Computed values

rhombohedral LaO12V5 in No. 166 by PBE+U -> unit-cell edge length a 7.159 Å, cell parameter along the c axis 15.79 Å